First-principles data

With LAK on r²SCAN geometries, we obtain for a Ga atom (bonded to 5 O; 2.52 Å from the defect) at interstitial H (charge +1; as a hydroxyl; nearest metals Zn at 2.5 Å, Ga at 2.5 Å, In at 2.6 Å, In at 3.4 Å and In at 3.4 Å) in InGaZnO₄ (amorphous) (remark: such values missed their lab check; a learned potential made the glass) a ⁷¹Ga quadrupole coupling C_Q (eQV_zz/h) of -6.4 MHz.